DFT results

Calculations on Y₂CrN₃ in No. 71 with DFT (PBEsol) yield a max. atomic moment of 0.73 μ_B, a saturation magnetisation μ_0M_s of 0.00 T, a magnitude of the spin polarisation P at the Fermi energy of 0.00 % and an energy change from FM to the most stable non-FM ordering of -7 meV per magnetic atom.

Calculations on FePd in No. 129 with r2SCAN meta-GGA yield a max. atomic moment of 3.19 μ_B, a saturation magnetisation μ_0M_s of 1.44 T, a magnitude of the spin polarisation P at the Fermi energy of 61 % and an energy change from FM to the most stable non-FM ordering of 7 meV per magnetic atom. In experiments on FePd (CuAu type, P4/mmm), the ordered moment is 2.9 μB (for Fe, ordered state). In experiments on FePd (tetragonal, P4/mmm), the saturation magnetisation is 1.39 T.

Calculations on RbO2 in Immm with HSE06+D3 (remark: the magnetic order is undecided) yield a max. atomic moment of 0.30 μ_B, a saturation magnetisation μ_0M_s of 0.00 T and an energy change from FM to the most stable non-FM ordering of -0.6 meV per magnetic atom.

With r2SCAN+U, we obtain for CuPd3O4 in Fmmm a max. atomic moment of 0.58 μ_B, a saturation magnetisation μ_0M_s of 0.00 T, a magnitude of the spin polarisation P at the Fermi energy of 0.00 % and an energy change from FM to the most stable non-FM ordering of -6.9 meV per magnetic atom.

Calculations on VSi(PO₄)₂ in No. 56 with r2SCAN+U yield a max. atomic moment of 2.07 μ_B, a saturation magnetisation μ_0M_s of 0.00 T and an energy change from FM to the most stable non-FM ordering of -35 meV per magnetic atom.

With r2SCAN+rVV10, we obtain for Cd₄Mn₅Te₉ in No. 119 a max. atomic moment of 4.39 μ_B, a saturation magnetisation μ_0M_s of 0.00 T and an energy change from FM to the most stable non-FM ordering of -68.1 meV per magnetic atom.

Calculations on MgVO₃ in No. 161 with r2SCAN meta-GGA yield a max. atomic moment of 0.77 μ_B, a saturation magnetisation μ_0M_s of 0.24 T and an energy change from FM to the most stable non-FM ordering of 23 meV per magnetic atom.

Calculations on Sr3CaCo4N4 in Pmmm with r2SCAN meta-GGA yield a max. atomic moment of 1.37 μ_B, a saturation magnetisation μ_0M_s of 0.00 T and an energy change from FM to the most stable non-FM ordering of -326 meV per magnetic atom.

With r2SCAN meta-GGA, we obtain for RuO₂ in No. 136 a max. atomic moment of 0.75 μ_B, a saturation magnetisation μ_0M_s of 0.00 T, a magnitude of the spin polarisation P at the Fermi energy of 0.00 % and an energy change from FM to the most stable non-FM ordering of -32 meV per magnetic atom.

With HSE06 hybrid DFT, we obtain for 2H-VS2 in P63/mmc (remark: the magnetic order is undecided) a max. atomic moment of 0.99 μ_B, a saturation magnetisation μ_0M_s of 0.00 T and an energy change from FM to the most stable non-FM ordering of 0.0 meV per magnetic atom.

Calculations on Sr₃MgO in No. 221 with r2SCAN+rVV10 (remark: the magnetic order is undecided) yield a max. atomic moment of 0.08 μ_B, a saturation magnetisation μ_0M_s of 0.03 T and a magnitude of the spin polarisation P at the Fermi energy of 14 %.

With r2SCAN meta-GGA, we obtain for Fe3Ni in R-3m a max. atomic moment of 2.86 μ_B, a saturation magnetisation μ_0M_s of 2.29 T, a magnitude of the spin polarisation P at the Fermi energy of 49 % and an energy change from FM to the most stable non-FM ordering of 161 meV per magnetic atom.

With r2SCAN meta-GGA, we obtain for Ca₃BSb in No. 221 a max. atomic moment of 0.73 μ_B, a saturation magnetisation μ_0M_s of 0.00 T, a magnitude of the spin polarisation P at the Fermi energy of 0.00 % and an energy change from FM to the most stable non-FM ordering of -36 meV per magnetic atom.

Calculations on MnRh₂O₄ in No. 227 with HSE06 hybrid DFT yield a max. atomic moment of 4.07 μ_B, a saturation magnetisation μ_0M_s of 0.00 T and an energy change from FM to the most stable non-FM ordering of -10 meV per magnetic atom.

Calculations on Mn2HF3 in P42/m with r2SCAN meta-GGA yield a max. atomic moment of 4.21 μ_B, a saturation magnetisation μ_0M_s of 0.00 T and an energy change from FM to the most stable non-FM ordering of -71 meV per magnetic atom.

Calculations on NiSiO₃ in No. 148 with r2SCAN+U yield a max. atomic moment of 1.69 μ_B, a saturation magnetisation μ_0M_s of 0.00 T and an energy change from FM to the most stable non-FM ordering of -3 meV per magnetic atom.

Calculations on CsFeF6 in Cmmm with r2SCAN+U yield a max. atomic moment of 2.51 μ_B, a saturation magnetisation μ_0M_s of 0.00 T and an energy change from FM to the most stable non-FM ordering of -1 meV per magnetic atom.

Calculations on SnV₆O₁₂ in No. 148 with r2SCAN meta-GGA (remark: the magnetic order is undecided) yield a max. atomic moment of 1.33 μ_B, a saturation magnetisation μ_0M_s of 0.61 T, a magnitude of the spin polarisation P at the Fermi energy of 100 % and an energy change from FM to the most stable non-FM ordering of 1 meV per magnetic atom.

With r2SCAN meta-GGA, we obtain for Gd₄Al₄O₁₁ in No. 6 a max. atomic moment of 6.88 μ_B, a saturation magnetisation μ_0M_s of 0.00 T and an energy change from FM to the most stable non-FM ordering of -3 meV per magnetic atom.

Calculations on CoTi₄I₃ in No. 38 with r2SCAN meta-GGA (remark: the magnetic order is undecided) yield a max. atomic moment of 1.63 μ_B, a saturation magnetisation μ_0M_s of 0.16 T, a magnitude of the spin polarisation P at the Fermi energy of 57 % and an energy change from FM to the most stable non-FM ordering of 0.0 meV per magnetic atom.

With r2SCAN+rVV10, we obtain for LiCu₂InS₄ in No. 82 (remark: the magnetic order is undecided) a max. atomic moment of 0.16 μ_B, a saturation magnetisation μ_0M_s of 0.05 T, a magnitude of the spin polarisation P at the Fermi energy of 7 % and an energy change from FM to the most stable non-FM ordering of 2 meV per magnetic atom.

Calculations on Zr₃Ag in No. 194 with r2SCAN+rVV10 (remark: the magnetic order is undecided) yield a max. atomic moment of 0.26 μ_B, a saturation magnetisation μ_0M_s of 0.16 T, a magnitude of the spin polarisation P at the Fermi energy of 18 % and an energy change from FM to the most stable non-FM ordering of -0.2 meV per magnetic atom.

Calculations on TiTaO₄ in No. 119 with DFT (PBEsol) (remark: the magnetic order is undecided) yield a max. atomic moment of 0.44 μ_B, a saturation magnetisation μ_0M_s of 0.12 T, a magnitude of the spin polarisation P at the Fermi energy of 86 % and an energy change from FM to the most stable non-FM ordering of 3 meV per magnetic atom.

Calculations on Mn₄GaS₅ in No. 87 with r2SCAN meta-GGA yield a max. atomic moment of 4.28 μ_B, a saturation magnetisation μ_0M_s of 0.00 T, a magnitude of the spin polarisation P at the Fermi energy of 0.00 % and an energy change from FM to the most stable non-FM ordering of -75 meV per magnetic atom.